Computed values

| Crystal | System | Functional | Remark | Shortest O–Zr bond [Å] | Longest O–Zr bond length [Å] | Surface–adsorbate O–Si bond length [Å] |
|---|---|---|---|---|---|---|
| bare monoclinic ZrO2(-111) | surface O atom (bonded to 3 Zr, and to Si of the adsorbate; 0.1 Å below the adsorbate-free surface's top heavy atom) beside intact adsorbed SiH2I2, coverage 0.75 per nm² | r2SCAN+rVV10 | partly dissociated, with a bond stretched by over 18%; at best metastable, as a reacted form is lower | 2.28 | 2.71 | 1.66 |